First-principles data

SevenNet-0 (machine-learned potential) run on Sc2LaAlO6 in R3, #146 finished: shear modulus (VRH average) = 74.66 GPa, modulus of elasticity (Hill average) = 193.9 GPa, c11 = 301.0 GPa, c12 = 127.8 GPa, c13 = 98.91 GPa, c33 = 218.4 GPa
HSE06 run on PbO, sheet finished: computed E_gap = 3.6 eV
GFN1-xTB (tight binding) run on As2AlB3N6 in P3m1, #156, pressure: 8 GPa finished: volume = 9 Å³/atom
SevenNet-l3i5 (machine-learned potential) run on ordered SnSi1.5Ge0.5C2 in Cm, #8, +3% (001) biaxial strain, out-of-plane dimension fixed finished: E_strained − E_unstrained = 24.96 meV atom⁻¹, mean biaxial stress (tension positive) = 8.517 GPa